First-principles data

VAgSb [P4/nmm] by DFT-r2SCAN -> C11 129 GPa, C12 45.2 GPa, C13 42.0 GPa, C33 147 GPa, C44 11.6 GPa, C66 34.9 GPa
CaIn(PO4)2 [C2/m] by DFT-r2SCAN -> C11 85.9 GPa, C12 42.7 GPa, C13 41.1 GPa, C22 187 GPa, C23 69.0 GPa, C33 115 GPa
PrRu4B4 [I41/acd] by DFT-r2SCAN -> C11 427 GPa, C12 143 GPa, C13 172 GPa, C33 412 GPa, C44 116 GPa, C66 89.7 GPa
Ta2VO6 [C2/m] by r2SCAN+U -> C46 8.5 GPa
ordered Sc2Ge0.5Si0.5C [P-6m2] by DFT-r2SCAN -> C11 214 GPa, C12 65.2 GPa, C13 47.0 GPa, C33 247 GPa, C44 75.4 GPa
GaSeS [P1] by r2SCAN+rVV10 -> C24 -5.0 GPa, C25 -1.3 GPa, C26 -6.1 GPa, C34 2.9 GPa, C35 -16.9 GPa, C36 -0.2 GPa
CsFe2S3 [Cmcm] by r2SCAN+rVV10 -> C11 35.4 GPa, C12 15.0 GPa, C13 17.1 GPa, C22 21.7 GPa, C23 7.4 GPa, C33 79.9 GPa
BaCuP2O7 [P-1] by DFT-r2SCAN -> C11 224 GPa, C12 34.5 GPa, C13 51.2 GPa, C22 70.9 GPa, C23 27.7 GPa, C33 144 GPa